DFT results

- RbH4VO2F4 (space group C2/c): WC maximum site-projected spin moment 1.793 μ_B
- lithium manganese fluoride (LiMnF$_{4}$) (space group P2$_{1}$/c), (110) facet, 8.5 Å film: r²SCAN+rVV10 maximum site-projected spin moment 3.433 μ_B
- InNiO3 (space group R3c), (11-20) surface, 5.2 Å film: PBEsol maximum site-projected spin moment 0.694 μ_B
- HNiOCl (space group R3m): PBEsol+SOC maximum site-projected spin moment 1.500 μ_B, maximum absolute site-resolved orbital moment m$_{orb}$ 0.133 μ_B
- Rb2VF2Br4 (space group I4/mmm), (100) surface, 11.2 Å film: HSE03 maximum site-projected spin moment 1.012 μ_B
- CrKSeTe (space group R3m): HISS maximum site-projected spin moment 3.402 μ_B
- scheelite-type CaMoO4 (space group I41/a), N substituting for O, 12.5% N: r2SCAN (remark: doubtful: two programs disagree under PBEsol) maximum site-projected spin moment 0.536 μ_B
- manganese tin fluoride (Mn$_{2}$SnF$_{6}$) (space group P-31m): LDA maximum site-projected spin moment 4.846 μ_B
- CoTeMoO$_{6}$, freestanding sheet: r2SCAN maximum site-projected spin moment 2.650 μ_B
- (100) melilite-type CuBa$_{2}$Ge$_{2}$O$_{7}$ surface, 8.5 Å film: HSE06 maximum site-projected spin moment 0.676 μ_B
- scandium zinc tin nitride (Sc$_{2}$ZnSnN$_{4}$) (space group Pm), neutral Sn vacancy, 32-atom cell: r2SCAN maximum site-projected spin moment 0.678 μ_B
- (11-20) KGeVCl$_{6}$ surface (space group P312), 13.0 Å film: PBEsol (remark: doubtful: the result may have an error that comes from the set-up or the analysis) maximum site-projected spin moment 1.896 μ_B